According to HSE06+BSE, n-butane (C$_4$H$_{10}$) has a binding energy E$_{bind}$ of the lowest momentum-direct exciton of 1.909 eV, a first bright exciton energy E$_X$ of 7.231 eV and an index of refraction at 589 nm (excitons included) of 1.637.
At the revPBE0 level, Si$_3$GeS$_8$ [I-42m, No. 121] shows a calculated min. direct gap of 3.399 eV.